hydroxylated hexagonal La2O3(0001) (10.0 OH/nm²), surface O atom (bonded to 3 La, and to Al of the adsorbate; 0.3 Å below the adsorbate-free surface's top heavy atom) beside the adsorbed product of the step O-H* + AlMe3 → O-AlMe2* + CH4, coverage 0.83 per nm² by r2SCAN+rVV10 (remark: one of several forms of this termination; the surface is metastable, as it has a lower form; the product may have lower forms) -> smallest bond length d(O–La) 2.43 Å, longest O–La bond length 2.96 Å, length of the O-Al bond to the adsorbed species 1.76 Å